First-principles data

Formula & Symmetry & Method & Result \\
\hline
tetragonal Li$_2$HgSiSe$_4$ & #121 & PBEsol & elastic tensor component C$_{13}$ 28.54 GPa; elastic tensor component C$_{33}$ 43.89 GPa; elastic tensor component C$_{44}$ 13.86 GPa; Poisson's ratio (Voigt–Reuss–Hill average) 0.333; isotropic aggregate V$_P$ 3.380 km s⁻¹; polycrystalline shear wave velocity 1.692 km s⁻¹ \\
cubic Ag$_4$SnBi & #216 & TM & calculated VBM–CBM gap 0.00 eV \\